First-principles data

1. La4Nd2O9 in C2/m, monoclinic: r2SCAN formation energy -3.7 eV/atom
2. TiGeSi in Fdd2, orthorhombic: r2SCAN formation energy -0.4 eV/atom
3. CaVO(PO4) in C2/c, monoclinic: r2SCAN+U formation energy -2.9 eV/atom
4. Ti(OH)4 in Fdd2, orthorhombic: r2SCAN+U+rVV10 formation energy -1.7 eV/atom
5. NaDyTi2O6 in Pmn21, orthorhombic: r2SCAN formation energy -3.3 eV/atom
6. PdGaOsAsTe2 in P21/c: r2SCAN+rVV10 formation energy -0.3 eV/atom
7. Y3Ge5Br in Pmmn, orthorhombic: PBEsol formation energy -0.9 eV/atom
8. K3Pt4Sn4 in I-43m, cubic: r2SCAN formation energy -0.5 eV/atom
9. CdIn10SnTe12Se6 in P1, triclinic: r2SCAN+rVV10 formation energy -0.4 eV/atom
10. Sc3V13C14 in R32, rhombohedral: r2SCAN formation energy -0.6 eV/atom
11. Cr8Se13 in P-1, triclinic: r2SCAN formation energy -0.8 eV/atom
12. half-Heusler HfPtSn: r2SCAN formation energy -1.1 eV/atom
13. Na4Li3Ba8AgTe8F8 in Pmm2, orthorhombic: r2SCAN+rVV10 formation energy -2.5 eV/atom
14. Co2TeO6 in P42/mnm, tetragonal: r2SCAN formation energy -1.2 eV/atom
15. W3Ni4Pt2 in Cmcm, orthorhombic: r2SCAN formation energy -0.1 eV/atom
16. Ca6HfO8 in Cmmm, orthorhombic: HSE06 formation energy -3.1 eV/atom
17. UPt7Ag2 in C2/m, monoclinic: r2SCAN formation energy -0.4 eV/atom
18. SrZn2Ga2N4 in P4/m, tetragonal: r2SCAN formation energy -0.5 eV/atom
19. B2SO6 in C2/m, monoclinic: r2SCAN+rVV10 formation energy -1.9 eV/atom
20. B3As2P in Cmc21, orthorhombic: HSE06+D3 formation energy -0.3 eV/atom
21. ScO(OH) in R-3m, rhombohedral: vdW-DF-cx formation energy -2.6 eV/atom [experiment: ScO(OH) (orthorhombic): formation enthalpy -1093.3 kJ/mol, or -2.8328 eV/atom (298 K)]
22. RbNi6In3Sb2 in P-3m1, trigonal: PBEsol formation energy -0.2 eV/atom
23. BaCa4Si2N6 in C2/c, monoclinic: r2SCAN formation energy -1.3 eV/atom
24. Sm3Y2Pt2Bi in I-42m, tetragonal: r2SCAN formation energy -1.0 eV/atom
25. W2NiPt3 in Pmmm, orthorhombic: r2SCAN formation energy -0.3 eV/atom
26. CdF2·H2O in P21, monoclinic: r2SCAN+rVV10 formation energy -1.8 eV/atom
27. CsPtGa2 in P-3m1, trigonal: r2SCAN+rVV10 formation energy -0.4 eV/atom
28. NiZn10Si9P20 in I-4, tetragonal: r2SCAN formation energy -0.4 eV/atom
29. TiMnSn4 in P6222, hexagonal: r2SCAN formation energy -0.1 eV/atom
30. Ba3SbBO3 in P63/mmc: r2SCAN+rVV10 formation energy -2.6 eV/atom
31. La2MnTaO6 in P21/c: r2SCAN formation energy -3.1 eV/atom
32. RbGaSe3 in P21/c, monoclinic: r2SCAN+rVV10 formation energy -0.9 eV/atom